Simulation summary

cubic perovskite O3SiSr, small electron polaron by r²SCAN (remark: no self-trapped carrier was found) → trapping energy 0.00 eV
YIn3S6 [P21/m], self-trapped electron by r²SCAN (remark: no self-trapped carrier was found) → trapping energy 0.00 eV
orthorhombic BiInS3 [No. 62], small electron polaron by r2SCAN+rVV10 (remark: no self-trapped carrier was found) → trapping energy 0.00 eV
LiNbO3-type O3SnZn [No. 161], small electron polaron by r²SCAN (remark: no self-trapped carrier was found) → trapping energy 0.00 eV
orthorhombic Ba2BiMgSb [No. 36], hole self-trapping by r2SCAN+rVV10 (remark: no self-trapped carrier was found) → trapping energy 0.00 eV
rhombohedral Bi3SbTe6 [No. 166], small electron polaron by r2SCAN+rVV10 (remark: no self-trapped carrier was found) → trapping energy 0.00 eV
orthorhombic CFLaN2 [No. 63], hole self-trapping by r²SCAN (remark: no self-trapped carrier was found) → trapping energy 0.00 eV
monoclinic Cu2SiTe3 [No. 9], hole self-trapping by r2SCAN+rVV10 (remark: no self-trapped carrier was found) → trapping energy 0.00 eV
Na2CaZrSi2O7F2 [P21/c], self-trapped electron by r²SCAN → trapping energy 1.04 eV, level below conduction band 2.40 eV, distortion energy 1.36 eV, hopping barrier 0.41 eV
Ca3AsCl3 [Pm-3m], self-trapped hole by r2SCAN+rVV10 (remark: no self-trapped carrier was found) → trapping energy 0.00 eV
Rb2Bi2(SeO3)3F2 [Cm], self-trapped hole by r²SCAN → trapping energy 0.72 eV, level above valence band 1.83 eV, distortion energy 1.11 eV
fergusonite NbO4Y [No. 15], hole self-trapping by r²SCAN → trapping energy 0.35 eV, level above valence band 1.26 eV, distortion energy 0.91 eV
cubic Cd3MgTe4 [No. 215], hole self-trapping by r2SCAN+rVV10 (remark: no self-trapped carrier was found) → trapping energy 0.00 eV
maricite-type AgMgO4V, small electron polaron by r²SCAN → trapping energy 0.63 eV, level below conduction band 1.46 eV, distortion energy 0.83 eV, hopping barrier 0.26 eV
Ag2SiSe3 [P21/c], self-trapped electron by r²SCAN (remark: no self-trapped carrier was found) → trapping energy 0.00 eV
rhombohedral F6PdZn [No. 148], small electron polaron by r²SCAN → trapping energy 0.69 eV, level below conduction band 1.55 eV, distortion energy 0.86 eV, hopping barrier 0.29 eV
trigonal Bi2CaMg2 [No. 164], small electron polaron by r2SCAN+rVV10 (remark: no self-trapped carrier was found) → trapping energy 0.00 eV
trigonal BaMg2Sb2 [No. 164], small electron polaron by r2SCAN+rVV10 (remark: no self-trapped carrier was found) → trapping energy 0.00 eV
monoclinic As4Ba2Sr3 [No. 14], small electron polaron by r2SCAN+rVV10 → trapping energy 0.33 eV, level below conduction band 0.83 eV, distortion energy 0.50 eV, hopping barrier 0.22 eV
cubic AgK2O9Sb3 [No. 201], small electron polaron by r²SCAN (remark: no self-trapped carrier was found) → trapping energy 0.00 eV
triclinic O8P2SnSrZn [No. 2], hole self-trapping by r²SCAN → trapping energy 0.91 eV, level above valence band 2.33 eV, distortion energy 1.42 eV
rhombohedral AlBiO3, small electron polaron by r²SCAN (remark: no self-trapped carrier was found) → trapping energy 0.00 eV
ZnSnF6 [R-3], self-trapped electron by r²SCAN → trapping energy 0.34 eV, level below conduction band 2.09 eV, distortion energy 1.75 eV, hopping barrier 0.34 eV
cubic HfO7V2 [No. 205], hole self-trapping by r²SCAN → trapping energy 0.54 eV, level above valence band 1.34 eV, distortion energy 0.80 eV, hopping barrier 0.17 eV
monoclinic Al2Cu2S3Se [No. 5], hole self-trapping by r²SCAN (remark: no self-trapped carrier was found) → trapping energy 0.00 eV
rhombohedral F6NiSr [No. 166], small electron polaron by r²SCAN → trapping energy 1.05 eV, level below conduction band 2.18 eV, distortion energy 1.13 eV, hopping barrier 0.33 eV
orthorhombic Be2N3P [No. 36], hole self-trapping by r²SCAN → trapping energy 0.08 eV, level above valence band 1.37 eV, distortion energy 1.29 eV, hopping barrier 0.08 eV
tetragonal AgInMg2Te4 [No. 121], small electron polaron by r2SCAN+rVV10 (remark: no self-trapped carrier was found) → trapping energy 0.00 eV
Ruddlesden–Popper Ba3O7Sn2, hole self-trapping by r²SCAN → trapping energy 0.39 eV, level above valence band 1.25 eV, distortion energy 0.86 eV, hopping barrier 0.12 eV
SnTe [Pnma], self-trapped hole by r2SCAN+rVV10 (remark: no self-trapped carrier was found) → trapping energy 0.00 eV
monoclinic B2S6Sr3 [No. 15], hole self-trapping by r²SCAN → trapping energy 0.27 eV, level above valence band 0.97 eV, distortion energy 0.70 eV
orthorhombic Lu2O4Sr [No. 62], small electron polaron by r²SCAN (remark: no self-trapped carrier was found) → trapping energy 0.00 eV